- cubic yttrium oxide (Ia-3), substitutional Mn on the Y site, on the Y site with 6 O neighbours at a mean 2.28 Å, net spin 3 μB at charge +1 and 4 μB at charge 0: DFT-r2SCAN (remark: such values missed their lab check) reorganisation energy λ for q = +1, starting at the q = 0 equilibrium geometry 1.43 eV, Huang–Rhys factor S for relaxation in charge state +1 from the geometry of charge state 0 32, effective harmonic phonon energy of the q = +1 potential energy curve in the +1/0 configuration coordinate diagram 41 meV, reorganisation energy λ for q = 0, starting at the q = +1 equilibrium geometry 1.51 eV, Huang–Rhys factor S for relaxation in charge state 0 from the geometry of charge state +1 43, effective harmonic phonon energy of the q = 0 potential energy curve in the +1/0 configuration coordinate diagram 31 meV
- diamond (C), point defect Se_C, net spin 0 μB at charge 0 and 1 μB at charge -1, in a metastable form at charge 0: DD-r2SCAN (remark: such values missed their lab check) reorganisation energy λ for q = 0, starting at the q = -1 equilibrium geometry 0.28 eV, Huang–Rhys factor S for relaxation in charge state 0 from the geometry of charge state -1 4.1, effective harmonic phonon energy of the q = 0 potential energy curve in the 0/-1 configuration coordinate diagram 68 meV, reorganisation energy λ for q = -1, starting at the q = 0 equilibrium geometry 0.20 eV, Huang–Rhys factor S for relaxation in charge state -1 from the geometry of charge state 0 3.6, effective harmonic phonon energy of the q = -1 potential energy curve in the 0/-1 configuration coordinate diagram 57 meV
- zircon-type HfSiO4, point defect N_O, net spin 1 μB at charge +2 and 0 μB at charge +1, in a metastable form at charge +2: HISS (remark: one charge is never the lowest (negative U); the same atoms are lower as another defect; the spin is unsure; such values missed their lab check) reorganisation energy λ for q = +2, starting at the q = +1 equilibrium geometry 1.54 eV, Huang–Rhys factor S for relaxation in charge state +2 from the geometry of charge state +1 36, effective harmonic phonon energy of the q = +2 potential energy curve in the +2/+1 configuration coordinate diagram 38 meV, reorganisation energy λ for q = +1, starting at the q = +2 equilibrium geometry 1.61 eV, Huang–Rhys factor S for relaxation in charge state +1 from the geometry of charge state +2 35, effective harmonic phonon energy of the q = +1 potential energy curve in the +2/+1 configuration coordinate diagram 41 meV
- 4H-SiC, Sc_Si-V_Si, on the hexagonal site of Si and the quasi-cubic site of Si, net spin 2 μB at charge -1 and 3 μB at charge -2, in a metastable form at charge -1: DD-r2SCAN (remark: the same atoms are lower as another defect; may be a broken-symmetry spin state; the spin is unsure; the pair isn't bound at some charges; such values missed their lab check) reorganisation energy λ for q = -1, starting at the q = -2 equilibrium geometry 0.24 eV, Huang–Rhys factor S for relaxation in charge state -1 from the geometry of charge state -2 3.4, effective harmonic phonon energy of the q = -1 potential energy curve in the -1/-2 configuration coordinate diagram 57 meV, reorganisation energy λ for q = -2, starting at the q = -1 equilibrium geometry 0.24 eV, Huang–Rhys factor S for relaxation in charge state -2 from the geometry of charge state -1 3.4, effective harmonic phonon energy of the q = -2 potential energy curve in the -1/-2 configuration coordinate diagram 57 meV
- tetragonal rutile SnO2, point defect Cr_Sn, net spin 2 μB at charge 0 and 3 μB at charge -1: DFT-HSE06 (remark: such values missed their lab check) reorganisation energy λ for q = 0, starting at the q = -1 equilibrium geometry 0.84 eV, Huang–Rhys factor S for relaxation in charge state 0 from the geometry of charge state -1 12, effective harmonic phonon energy of the q = 0 potential energy curve in the 0/-1 configuration coordinate diagram 65 meV, reorganisation energy λ for q = -1, starting at the q = 0 equilibrium geometry 0.86 eV, Huang–Rhys factor S for relaxation in charge state -1 from the geometry of charge state 0 13, effective harmonic phonon energy of the q = -1 potential energy curve in the 0/-1 configuration coordinate diagram 64 meV
- monoclinic HfO2, F_O-Ti_Hf, on the O site with 3 Hf neighbours at a mean 2.08 Å, net spin 1 μB at charge 0 and 2 μB at charge -1: DD-r2SCAN (remark: such values missed their lab check) reorganisation energy λ for q = 0, starting at the q = -1 equilibrium geometry 1.03 eV, Huang–Rhys factor S for relaxation in charge state 0 from the geometry of charge state -1 17, effective harmonic phonon energy of the q = 0 potential energy curve in the 0/-1 configuration coordinate diagram 56 meV, reorganisation energy λ for q = -1, starting at the q = 0 equilibrium geometry 0.98 eV, Huang–Rhys factor S for relaxation in charge state -1 from the geometry of charge state 0 17, effective harmonic phonon energy of the q = -1 potential energy curve in the 0/-1 configuration coordinate diagram 52 meV
- c-BN, point defect N_B, net spin 1 μB at charge +1 and 0 μB at charge 0: DD-r2SCAN (remark: such values missed their lab check) reorganisation energy λ for q = +1, starting at the q = 0 equilibrium geometry 1.03 eV, Huang–Rhys factor S for relaxation in charge state +1 from the geometry of charge state 0 10, effective harmonic phonon energy of the q = +1 potential energy curve in the +1/0 configuration coordinate diagram 94 meV, reorganisation energy λ for q = 0, starting at the q = +1 equilibrium geometry 0.99 eV, Huang–Rhys factor S for relaxation in charge state 0 from the geometry of charge state +1 11, effective harmonic phonon energy of the q = 0 potential energy curve in the +1/0 configuration coordinate diagram 80 meV
- wurtzite AlN (P63mc, #186), point defect Pd_Al, net spin 1 μB at charge -2 and 0 μB at charge -3: HISS (remark: such values missed their lab check) reorganisation energy λ for q = -2, starting at the q = -3 equilibrium geometry 0.93 eV, Huang–Rhys factor S for relaxation in charge state -2 from the geometry of charge state -3 37, effective harmonic phonon energy of the q = -2 potential energy curve in the -2/-3 configuration coordinate diagram 21 meV, reorganisation energy λ for q = -3, starting at the q = -2 equilibrium geometry 0.88 eV, Huang–Rhys factor S for relaxation in charge state -3 from the geometry of charge state -2 32, effective harmonic phonon energy of the q = -3 potential energy curve in the -2/-3 configuration coordinate diagram 22 meV
- zinc-blende ZnS, point defect V_S, net spin 0 μB at charge 0 and 1 μB at charge -1: DD-r2SCAN (remark: such values missed their lab check) reorganisation energy λ for q = 0, starting at the q = -1 equilibrium geometry 0.86 eV, Huang–Rhys factor S for relaxation in charge state 0 from the geometry of charge state -1 60, effective harmonic phonon energy of the q = 0 potential energy curve in the 0/-1 configuration coordinate diagram 13 meV, effective harmonic phonon energy of the q = -1 potential energy curve in the 0/-1 configuration coordinate diagram 16 meV, photoluminescence linewidth at 0 K for recombination of a valence-band hole with the defect in charge state -1 0.27 eV
- monoclinic ZrO2, point defect Bi_Zr, net spin 0 μB at charge +1 and 1 μB at charge 0: DD-r2SCAN (remark: one charge is never the lowest (negative U); such values missed their lab check) reorganisation energy λ for q = +1, starting at the q = 0 equilibrium geometry 1.08 eV, Huang–Rhys factor S for relaxation in charge state +1 from the geometry of charge state 0 17, effective harmonic phonon energy of the q = +1 potential energy curve in the +1/0 configuration coordinate diagram 57 meV, reorganisation energy λ for q = 0, starting at the q = +1 equilibrium geometry 1.18 eV, Huang–Rhys factor S for relaxation in charge state 0 from the geometry of charge state +1 20, effective harmonic phonon energy of the q = 0 potential energy curve in the +1/0 configuration coordinate diagram 54 meV
- bixbyite In2O3 (Ia-3, #206), N_O-V_In, on the In site with 6 O neighbours at a mean 2.19 Å, net spin 1 μB at charge +3 and 0 μB at charge +2: DFT-HSE06 (remark: it has rearranged away from the named sites; one charge is never the lowest (negative U); the same atoms are lower as another defect; from an extrapolated curve; such values missed their lab check) reorganisation energy λ for q = +3, starting at the q = +2 equilibrium geometry 0.91 eV, Huang–Rhys factor S for relaxation in charge state +3 from the geometry of charge state +2 29
- Si2N2O (Cmc21), Mn on Si's site, net spin 2 μB at charge +1 and 3 μB at charge 0: DFT-HSE06 (remark: such values missed their lab check) reorganisation energy λ for q = +1, starting at the q = 0 equilibrium geometry 0.95 eV, Huang–Rhys factor S for relaxation in charge state +1 from the geometry of charge state 0 17, effective harmonic phonon energy of the q = +1 potential energy curve in the +1/0 configuration coordinate diagram 46 meV, reorganisation energy λ for q = 0, starting at the q = +1 equilibrium geometry 1.02 eV, Huang–Rhys factor S for relaxation in charge state 0 from the geometry of charge state +1 18, effective harmonic phonon energy of the q = 0 potential energy curve in the +1/0 configuration coordinate diagram 47 meV
- α-Al2O3 (R-3c, #167), point defect Ag_i, net spin 2 μB at charge +3 and 1 μB at charge +2: DFT-HSE06 (remark: the same atoms are lower as another defect; such values missed their lab check) reorganisation energy λ for q = +3, starting at the q = +2 equilibrium geometry 1.13 eV, Huang–Rhys factor S for relaxation in charge state +3 from the geometry of charge state +2 16, effective harmonic phonon energy of the q = +3 potential energy curve in the +3/+2 configuration coordinate diagram 60 meV, reorganisation energy λ for q = +2, starting at the q = +3 equilibrium geometry 1.23 eV, Huang–Rhys factor S for relaxation in charge state +2 from the geometry of charge state +3 17, effective harmonic phonon energy of the q = +2 potential energy curve in the +3/+2 configuration coordinate diagram 62 meV
- diamond cubic Si (Fd-3m, #227), Sn_Si-F_i, net spin 1 μB at charge 0 and 0 μB at charge -1, in a metastable form at charge 0: HISS (remark: one charge is never the lowest (negative U); such values missed their lab check) reorganisation energy λ for q = 0, starting at the q = -1 equilibrium geometry 0.22 eV, Huang–Rhys factor S for relaxation in charge state 0 from the geometry of charge state -1 8.7, effective harmonic phonon energy of the q = 0 potential energy curve in the 0/-1 configuration coordinate diagram 25 meV, reorganisation energy λ for q = -1, starting at the q = 0 equilibrium geometry 0.25 eV, Huang–Rhys factor S for relaxation in charge state -1 from the geometry of charge state 0 9.1, effective harmonic phonon energy of the q = -1 potential energy curve in the 0/-1 configuration coordinate diagram 27 meV
- sphalerite-type CdTe, point defect Te_i, net spin 0 μB at charge +2 and 1 μB at charge +1: DFT-HSE06 (remark: the same atoms are lower as another defect; such values missed their lab check) reorganisation energy λ for q = +1, starting at the q = +2 equilibrium geometry 1.31 eV
- anatase TiO2, point defect N_O, net spin 1 μB at charge 0 and 0 μB at charge -1: DD-r2SCAN (remark: one charge is never the lowest (negative U); such values missed their lab check) reorganisation energy λ for q = 0, starting at the q = -1 equilibrium geometry 1.14 eV, Huang–Rhys factor S for relaxation in charge state 0 from the geometry of charge state -1 20, effective harmonic phonon energy of the q = 0 potential energy curve in the 0/-1 configuration coordinate diagram 51 meV, reorganisation energy λ for q = -1, starting at the q = 0 equilibrium geometry 1.19 eV, Huang–Rhys factor S for relaxation in charge state -1 from the geometry of charge state 0 19, effective harmonic phonon energy of the q = -1 potential energy curve in the 0/-1 configuration coordinate diagram 56 meV
- antiferrodistortive SrTiO3, point defect Pd_Ti, net spin 1 μB at charge -1 and 2 μB at charge -2: DFT-r2SCAN (remark: depends on the cell's size; may include a distortion of the host itself; such values missed their lab check) reorganisation energy λ for q = -1, starting at the q = -2 equilibrium geometry 0.98 eV, Huang–Rhys factor S for relaxation in charge state -1 from the geometry of charge state -2 26, effective harmonic phonon energy of the q = -1 potential energy curve in the -1/-2 configuration coordinate diagram 30 meV, effective harmonic phonon energy of the q = -2 potential energy curve in the -1/-2 configuration coordinate diagram 31 meV, photoluminescence linewidth at 0 K for recombination of a valence-band hole with the defect in charge state -2 0.49 eV
- zinc-blende GaP (F-43m), Zr on Ga's site, net spin 1 μB at charge 0 and 2 μB at charge -1: DFT-HSE06 (remark: such values missed their lab check) reorganisation energy λ for q = 0, starting at the q = -1 equilibrium geometry 0.07 eV, Huang–Rhys factor S for relaxation in charge state 0 from the geometry of charge state -1 3.0, effective harmonic phonon energy of the q = 0 potential energy curve in the 0/-1 configuration coordinate diagram 20 meV, reorganisation energy λ for q = -1, starting at the q = 0 equilibrium geometry 0.07 eV, Huang–Rhys factor S for relaxation in charge state -1 from the geometry of charge state 0 2.9, effective harmonic phonon energy of the q = -1 potential energy curve in the 0/-1 configuration coordinate diagram 20 meV
- HfZrO4 (Pc, #7), F_O-H_i, on the O site with 1 Hf + 2 Zr neighbours at a mean 2.11 Å, net spin 1 μB at charge +1 and 0 μB at charge 0, in a metastable form at charge 0: DFT-HSE06 (remark: one charge is never the lowest (negative U); from an extrapolated curve; such values missed their lab check) reorganisation energy λ for q = 0, starting at the q = +1 equilibrium geometry 1.16 eV, Huang–Rhys factor S for relaxation in charge state 0 from the geometry of charge state +1 39
- ZB GaAs, point defect C_i, net spin 2 μB at charge 0 and 1 μB at charge -1: HISS (remark: the spin is unsure; such values missed their lab check) reorganisation energy λ for q = 0, starting at the q = -1 equilibrium geometry 0.42 eV, reorganisation energy λ for q = -1, starting at the q = 0 equilibrium geometry 0.48 eV
- cubic Sc2O3 (Ia-3), Al on Sc's site, on the Sc site with 6 O neighbours at a mean 2.12 Å, net spin 0 μB at charge 0 and 1 μB at charge -1: DFT-r2SCAN (remark: one charge would lose its carrier to a band; such values missed their lab check) reorganisation energy λ for q = 0, starting at the q = -1 equilibrium geometry 1.11 eV, Huang–Rhys factor S for relaxation in charge state 0 from the geometry of charge state -1 22, effective harmonic phonon energy of the q = 0 potential energy curve in the 0/-1 configuration coordinate diagram 44 meV, effective harmonic phonon energy of the q = -1 potential energy curve in the 0/-1 configuration coordinate diagram 38 meV, photoluminescence linewidth at 0 K for recombination of a valence-band hole with the defect in charge state -1 0.61 eV
- wurtzite ZnO, point defect Sn_Zn, net spin 0 μB at charge +2 and 1 μB at charge +1: DD-r2SCAN (remark: such values missed their lab check) reorganisation energy λ for q = +2, starting at the q = +1 equilibrium geometry 0.59 eV, Huang–Rhys factor S for relaxation in charge state +2 from the geometry of charge state +1 11, effective harmonic phonon energy of the q = +2 potential energy curve in the +2/+1 configuration coordinate diagram 49 meV, effective harmonic phonon energy of the q = +1 potential energy curve in the +2/+1 configuration coordinate diagram 31 meV, photoluminescence linewidth at 0 K for recombination of a valence-band hole with the defect in charge state +1 0.48 eV
- B1 MgO, point defect B_Mg, net spin 0 μB at charge +1 and 1 μB at charge 0: DFT-HSE06 (remark: from an extrapolated curve; such values missed their lab check) reorganisation energy λ for q = 0, starting at the q = +1 equilibrium geometry 1.83 eV, Huang–Rhys factor S for relaxation in charge state 0 from the geometry of charge state +1 23
- β-Ga2O3 (C2/m), Mg on Ga's site next to a vacancy of Ga, on the Ga site with 4 O neighbours at a mean 1.84 Å and the Ga site with 4 O neighbours at a mean 1.84 Å, net spin 1 μB at charge +1 and 2 μB at charge 0, in a metastable form at charge 0: DFT-r2SCAN (remark: the same atoms are lower as another defect; one charge is never the lowest (negative U); the pair isn't bound at some charges; from an extrapolated curve; such values missed their lab check) reorganisation energy λ for q = +1, starting at the q = 0 equilibrium geometry 3.60 eV, Huang–Rhys factor S for relaxation in charge state +1 from the geometry of charge state 0 45, reorganisation energy λ for q = 0, starting at the q = +1 equilibrium geometry 3.61 eV, Huang–Rhys factor S for relaxation in charge state 0 from the geometry of charge state +1 110
- alpha-GaN, O_N-V_Ga, net spin 1 μB at charge +1 and 2 μB at charge 0: DFT-HSE06 (remark: the spin is unsure; may be a broken-symmetry spin state; such values missed their lab check) reorganisation energy λ for q = +1, starting at the q = 0 equilibrium geometry 0.61 eV, Huang–Rhys factor S for relaxation in charge state +1 from the geometry of charge state 0 15, effective harmonic phonon energy of the q = +1 potential energy curve in the +1/0 configuration coordinate diagram 34 meV, reorganisation energy λ for q = 0, starting at the q = +1 equilibrium geometry 0.47 eV, Huang–Rhys factor S for relaxation in charge state 0 from the geometry of charge state +1 12, effective harmonic phonon energy of the q = 0 potential energy curve in the +1/0 configuration coordinate diagram 32 meV
- InGaZnO4 (P2/m, #10), Si_Ga-V_Ga, with its cations ordered, net spin 1 μB at charge +1 and 0 μB at charge 0: DFT-HSE06 (remark: one charge is never the lowest (negative U); such values missed their lab check) reorganisation energy λ for q = +1, starting at the q = 0 equilibrium geometry 1.37 eV, Huang–Rhys factor S for relaxation in charge state +1 from the geometry of charge state 0 47, effective harmonic phonon energy of the q = +1 potential energy curve in the +1/0 configuration coordinate diagram 26 meV, reorganisation energy λ for q = 0, starting at the q = +1 equilibrium geometry 1.57 eV, Huang–Rhys factor S for relaxation in charge state 0 from the geometry of charge state +1 54, effective harmonic phonon energy of the q = 0 potential energy curve in the +1/0 configuration coordinate diagram 26 meV
- quartz (SiO2) (P3221, #154), C_Si-V_O, net spin 0 μB at charge 0 and 1 μB at charge -1, in a metastable form at charge -1: DD-r2SCAN (remark: such values missed their lab check) reorganisation energy λ for q = 0, starting at the q = -1 equilibrium geometry 2.24 eV, Huang–Rhys factor S for relaxation in charge state 0 from the geometry of charge state -1 80, effective harmonic phonon energy of the q = 0 potential energy curve in the 0/-1 configuration coordinate diagram 25 meV, effective harmonic phonon energy of the q = -1 potential energy curve in the 0/-1 configuration coordinate diagram 25 meV, photoluminescence linewidth at 0 K for recombination of a valence-band hole with the defect in charge state -1 0.66 eV
- ZB InP, point defect As_In, net spin 0 μB at charge +2 and 1 μB at charge +1: DD-r2SCAN (remark: such values missed their lab check) reorganisation energy λ for q = +2, starting at the q = +1 equilibrium geometry 0.26 eV, Huang–Rhys factor S for relaxation in charge state +2 from the geometry of charge state +1 10, effective harmonic phonon energy of the q = +2 potential energy curve in the +2/+1 configuration coordinate diagram 25 meV, reorganisation energy λ for q = +1, starting at the q = +2 equilibrium geometry 0.28 eV, Huang–Rhys factor S for relaxation in charge state +1 from the geometry of charge state +2 11, effective harmonic phonon energy of the q = +1 potential energy curve in the +2/+1 configuration coordinate diagram 24 meV
- A-type La2O3, point defect Sn_La, net spin 1 μB at charge 0 and 0 μB at charge -1: DD-r2SCAN (remark: one charge is never the lowest (negative U); such values missed their lab check) reorganisation energy λ for q = 0, starting at the q = -1 equilibrium geometry 1.31 eV, Huang–Rhys factor S for relaxation in charge state 0 from the geometry of charge state -1 33, effective harmonic phonon energy of the q = 0 potential energy curve in the 0/-1 configuration coordinate diagram 35 meV, reorganisation energy λ for q = -1, starting at the q = 0 equilibrium geometry 1.32 eV, Huang–Rhys factor S for relaxation in charge state -1 from the geometry of charge state 0 38, effective harmonic phonon energy of the q = -1 potential energy curve in the 0/-1 configuration coordinate diagram 31 meV
- cubic CaF2, point defect La_Ca, net spin 1 μB at charge 0 and 0 μB at charge -1, in a metastable form at charge -1: HISS (remark: a lower electronic state was found; such values missed their lab check) reorganisation energy λ for q = 0, starting at the q = -1 equilibrium geometry 1.41 eV, Huang–Rhys factor S for relaxation in charge state 0 from the geometry of charge state -1 34, effective harmonic phonon energy of the q = 0 potential energy curve in the 0/-1 configuration coordinate diagram 35 meV, reorganisation energy λ for q = -1, starting at the q = 0 equilibrium geometry 1.20 eV, Huang–Rhys factor S for relaxation in charge state -1 from the geometry of charge state 0 27, effective harmonic phonon energy of the q = -1 potential energy curve in the 0/-1 configuration coordinate diagram 36 meV